Simulation summary

Li2HgAl2S5 in Cm, (010) surface by r2SCAN -> surface energy 0.38 J/m2
La2Cu2Te (lanthanum copper telluride) in R-3m, rhombohedral, (01-12) surface by r2SCAN -> work function 3.45 eV
CsLuHf2O6 (cesium lutetium hafnium oxide) in Pmm2, orthorhombic by r2SCAN -> density 6.32 g/cm³, energy above competing phases 101 meV/atom, cohesive energy 6.87 eV/atom
CsYO2 in P63/mmc by r2SCAN -> theoretical band gap 3.35 eV